the reaction HCOOH* → HCOO* + H* on Mo(110) precovered with 10.7 F per nm², 1.12 nm² cell by harmonic transition-state theory on RPBE//rev-vdW-DF2 (remark: the layer has a lower arrangement that the search missed; the barrier may be too high, as the path starts above the reactants' lowest state; any barrier to entering the layer is left out) -> log10 of the reaction probability per collision from the gas (300 °C, if the layer doesn't block it) -6.2
reaction Ru(dmbd)(CO)3* → Ru(dmbd)(CO)2* + CO* on Ru(0001) precovered with 7.5 H per nm², 1.59 nm² cell, dmbd: 2,3-dimethylbutadiene by harmonic transition-state theory on RPBE//rev-vdW-DF2 (remark: may be too fast, as any rise to the separated fragments isn't counted) -> log10 of the reaction probability per collision from the gas (300 °C, if the layer doesn't block it) -2.3
the reaction Ir(EtCp)(chd)* → Ir(chd)* + (EtCp)* on Ir(111) precovered with 1.2 (EtCp) per nm², 1.61 nm² cell, chd: 1,3-cyclohexadiene by harmonic transition-state theory on RPBE//rev-vdW-DF2 (remark: any barrier to entering the layer is left out; DFT didn't follow the whole path; the saddle is mainly another motion than the bond's breaking; may be too fast, as any rise to the separated fragments isn't counted) -> log10 of the reaction probability per collision from the gas (300 °C, if the layer doesn't block it) -27.5
breakdown of (CH3)2NNH2* into N(CH3)2* and NH2* on an Rh(111) surface carrying a preadsorbed N layer of 6.0 atoms per nm², slab area 1.01 × 10⁻¹⁴ cm² per cell by harmonic transition-state theory on RPBE//rev-vdW-DF2 (remark: the layer has a lower arrangement that the search missed; the layer rearranges into a higher form than its reference, and a lower one may exist; any barrier to entering the layer is left out) -> log10 of the reaction probability per collision from the gas (300 °C, if the layer doesn't block it) -7.7